According to r2SCAN+rVV10, S14Te12W7 in P3, trigonal has a computed band gap of 0.91 eV.
According to r2SCAN meta-GGA, Cs2Au3 in R-3m has a width of the hyperbolic range of photon energy of 0.00 eV, a chroma C* of 4, a lightness L* of 65, a redness a* of -2, a yellowness b* of 3 and a least plasma energy over polarisations of 1.74 eV.
According to AMSET without the carriers' screening of phonons (r2SCAN's bands fitted to HSE06's, with spin-orbit coupling), Co3MgNb2Sb3 in Imm2, orthorhombic (temperature: 600, bands: hse06, carriers: holes, doping: 19) has a mobility of holes at 600 K by AMSET of 10 cm²/(V s), a mobility of holes at 600 K by AMSET along the second-best axis of 6 cm²/(V s), a share of polar phonons in the pure crystal's scattering of holes at 600 K of 92 %, a rate at which polar phonons scatter holes in the pure crystal at 600 K of 92.0 per ps, a mobility with 10¹⁹ holes per cm³ at 600 K by AMSET of 9 cm²/(V s) and a conductivity with 10¹⁹ holes per cm³ at 600 K by AMSET of 14 S/cm.
According to Boltzmann equation in r2SCAN, KNaS in Pnma, orthorhombic has a share of the lattice thermal conductivity that is tunnelling between modes at 300 K by the Boltzmann equation in r2SCAN of 12.00 %, a ratio of the best direction's lattice thermal conductivity to the worst's at 300 K by the Boltzmann equation in r2SCAN of 1.27, a lattice thermal conductivity in its worst direction at 300 K by the Boltzmann equation in r2SCAN of 1.86 W/(m K), a mean width of the phonons, as a share of their frequency, at 300 K by the Boltzmann equation in r2SCAN of 3.10 % and a mean lattice thermal conductivity in r2SCAN at 300 K of 2.04 W/(m K).